Calculations on an N dangling bond (backed by two Si) with Se in place of the N near the interface of Si4O5N2 on Si(001) (4.5 Å into the amorphous Si4O5N2 from interface 2) with HSE06 (remark: one site in one model; not checked against measurements) yield a passivation reaction energy (negative if exothermic) exchanging atoms with trigonal Se and N2 molecules (Fermi level at mid-gap of Si) of -0.59 eV.